Computed values

Task: estimate the BEEF-vdW result for cubic DyGa6Hf (Fm-3m) (remark: 4f moments left out).
Answer: total magnetic moment per atom 0.00 μB/atom

Task: estimate the GGA-PBE result for cubic IrLa (Fm-3m).
Answer: total magnetic moment per atom 0.00 μB/atom

Q: What does r2SCAN meta-GGA give for hexagonal OsPt2Sc3Sn3 (P-62m) (remark: the magnetic order is undecided)?
A: The total magnetic moment per atom is 0.05 μB/atom.

Task: estimate the GGA-PBEsol result for tetragonal Hg2Mg (I4/mmm).
Answer: total magnetic moment per atom 0.00 μB/atom